First-principles data

Formula & System & Theory & Remark & Metal polar displacement along the M–O chain axis [Å] \\
\hline
ML ZrOI2 (structure type: NbOI2) & relaxed from a polar start & DFT (PBEsol) & the same calculation in r2SCAN+rVV10 missed its lab check; it has no polar well & 0.000 \\
NbOClI monolayer, NbOI2 structure type, alternately Cl- and I-bridged, dimerized across Cl & relaxed from a polar start & DFT (PBEsol) & the same calculation in r2SCAN+rVV10 missed its lab check & 0.073 \\